Calculated properties

BaCoO3 (Cmcm), (100)-oriented surface, 8.5 Å film / vdW-DF-C09 (remark: doubtful: it includes the strain energy of another functional's geometry) / γ_surf: 0.86 J/m²
MgHg2SeTe2 (Cm), (010)-oriented surface, 6.8 Å film / DFT (PBEsol) / γ_surf: 0.25 J/m²
MgHg3Te4 (R3m), (11-20) surface, 6.9 Å film / PET-OMAD-S (machine-learned potential) / γ_surf: 0.22 J/m²
TiRuCoGe (F-43m), (110)-oriented surface, 6.3 Å film / hybrid DFT (HSE06) (remark: doubtful: it includes the strain energy of another functional's geometry) / γ_surf: 2.13 J/m²
ordered ZnS0.25Se0.5Te0.25 (R3m), (11-20)-oriented surface, 8.0 Å film / DFT (r2SCAN) / γ_surf: 0.33 J/m²
Lu2ZrO5 (Cmcm), (001) surface, 10.7 Å film / DFT (r2SCAN) / γ_surf: 1.51 J/m²
BaMgCu (P4/nmm), (101) surface, 7.8 Å film / vdW-DF-C09 (remark: doubtful: it includes the strain energy of another functional's geometry) / γ_surf: 0.89 J/m²
MgHg2SSe2 (Cmc2_1), (010)-oriented surface, 10.9 Å film / DFT (r2SCAN) / γ_surf: 0.29 J/m²
ordered Mg0.25Zn0.75O (C2/m), (100)-oriented surface, 11.0 Å film / rigid-ion Morse (force field) / γ_surf: 0.95 J/m²
PtTe (P6_3/mmc), (10-10)-oriented surface, 11.0 Å film / DFT (PBEsol) / γ_surf: 0.51 J/m²
FePt2 (I4_1/amd), (001)-oriented surface, 23.0 Å film / DFT (r2SCAN) / γ_surf: 2.37 J/m²
Tl5Br4I (I4/mmm), (110) surface, 6.6 Å film / PET-MAD-S 1.6 (machine-learned potential) / γ_surf: 0.07 J/m²
UTcC2 (Pnma), (001)-oriented surface, 16.4 Å film / optPBE-vdW (remark: doubtful: it includes the strain energy of another functional's geometry) / γ_surf: 2.76 J/m²
Mg4Rh5Ge (P4/mmm), (110) surface, 4.3 Å film / BLYP (remark: doubtful: it includes the strain energy of another functional's geometry) / γ_surf: 1.10 J/m²
RbSbF3Br (P-1), (010)-oriented surface, 6.8 Å film / DFT (r2SCAN) / γ_surf: 0.14 J/m²
WPt2 (Cmcm), (001)-oriented surface, 11.3 Å film / EAM (force field) / γ_surf: 2.05 J/m²
Ba2Bi (I4/mmm), (100)-oriented surface, 7.8 Å film / PET-OMat-S (machine-learned potential) / γ_surf: 0.32 J/m²
CsGaBr4 (Pnma), (100)-oriented surface, 12.2 Å film / hybrid DFT (HSE06) / γ_surf: 0.05 J/m²
Ti2Ta2Ru3Cu (R3m), (11-20)-oriented surface, 8.7 Å film / r2SCAN+D3(BJ)-ATM (remark: doubtful: it includes the strain energy of another functional's geometry) / γ_surf: 2.52 J/m²
Hf4GaAsN2 (P-6m2), (11-20)-oriented surface, 6.6 Å film / DFT (r2SCAN) / γ_surf: 1.79 J/m²
Hg2InSe (C2/m), (110)-oriented surface, 7.8 Å film / DFT (PBEsol) / γ_surf: 0.25 J/m²
CaNiSi2 (Cmcm), (001)-oriented surface, 5.8 Å film / SevenNet-l3i5 (machine-learned potential) / γ_surf: 1.06 J/m²
K2NaNbSe4 (I-42m), (100) surface, 12.0 Å film / PET-OMat-S+D3(BJ) (machine-learned potential) / γ_surf: 0.33 J/m²
BaMgAg (I4/mmm), (100)-oriented surface, 4.7 Å film / DFT (r2SCAN) / γ_surf: 0.53 J/m²
Nb5Mo4Ru (P4/mmm), (101) surface, 12.5 Å film / PET-MAD-S 1.6 (machine-learned potential) / γ_surf: 2.96 J/m²
ordered In0.25Ga0.25Al0.5N (C2/m), (010)-oriented surface, 6.0 Å film / DFT (PBEsol) / γ_surf: 2.10 J/m²
ordered In0.5Al0.5Bi (I-42d), (110)-oriented surface, 7.0 Å film / DFT (PBEsol) / γ_surf: 0.41 J/m²
Fe2Ir (C2/m), (100) surface, 8.3 Å film / MACE-MPA-0 (machine-learned potential) / γ_surf: 2.68 J/m²
Ti3Ni5 (P4/mmm), (110)-oriented surface, 8.7 Å film / SevenNet-l3i5 (machine-learned potential) / γ_surf: 1.33 J/m²
VMnFeAl (F-43m), (110)-oriented surface, 4.0 Å film / DFT (r2SCAN) (remark: doubtful) / γ_surf: 1.93 J/m²
Rh5Ni4 (I4/mmm), (101)-oriented surface, 6.6 Å film / DFT (PBEsol) / γ_surf: 2.55 J/m²
Ba3MgGe2 (Ibam), (100) surface, 11.5 Å film / DFT (PBEsol) / γ_surf: 0.67 J/m²